Simulation summary

When TiMoN in P4/nmm is calculated with MVS, the mean density of states in a window of roughly ±0.4 eV centred on E_F is 0.534 states/eV per atom.
When potassium-site barium in K₂LaRuO₆ in Fm-3m (1 in 6) is calculated with BLYP, the mean density of states in a window of roughly ±0.4 eV centred on E_F is 0.542 states/eV per atom.
When a neutral In vacancy (next to 6 In and 8 Pd) in IrPd3In4 in P4/mmm (32-atom cell) is calculated with r2SCAN+SOC, the mean density of states in a window of roughly ±0.4 eV centred on E_F is 0.351 states/eV per atom.
We ran r²SCAN on tantalum-site niobium in Ta₂Pt in I4/mcm (1 in 16) and found that its mean density of states in a window of roughly ±0.4 eV centred on E_F is 0.694 states/eV per atom.
When a neutral Pt vacancy in Ru6Pt in C2/m (35-atom cell) is calculated with HSE, the mean density of states in a window of roughly ±0.4 eV centred on E_F is 0.823 states/eV per atom.
When a neutral copper antisite on the palladium site (site 3 of 5) in TaPd₁₄Cu in P4/mmm (32-atom cell) is calculated with HSE, the mean density of states in a window of roughly ±0.4 eV centred on E_F is 0.609 states/eV per atom.
When Hf₂Ta₂V₃C₇ in R3m is calculated with HSE, the mean density of states in a window of roughly ±0.4 eV centred on E_F is 0.272 states/eV per atom.
We ran r²SCAN on gold-site nickel in Mg₂AuSn in P4/mmm (1 in 8) (remark: doubtful) and found that its mean density of states in a window of roughly ±0.4 eV centred on E_F is 0.310 states/eV per atom.
When germanium-site gallium (4-fold site) in La₂Ir₄Ge₃Si in C222 (1 in 9) is calculated with vdW-DF-cx, the mean density of states in a window of roughly ±0.4 eV centred on E_F is 0.550 states/eV per atom.
We ran HISS on arsenic-site silicon in MnPd₅As in P4/mmm (1 in 4) and found that its mean density of states in a window of roughly ±0.4 eV centred on E_F is 0.227 states/eV per atom, its spin polarisation near the Fermi level is 13.96 %, its total magnetization of the cell is 18.82 μ_B and its largest atomic spin magnetic moment is 4.609 μ_B.
When Mg₂AuAl in Fmmm is calculated with LAK, the mean density of states in a window of roughly ±0.4 eV centred on E_F is 0.306 states/eV per atom.
When hexagonal RhB is calculated with r²SCAN, the mean density of states in a window of roughly ±0.4 eV centred on E_F is 0.121 states/eV per atom.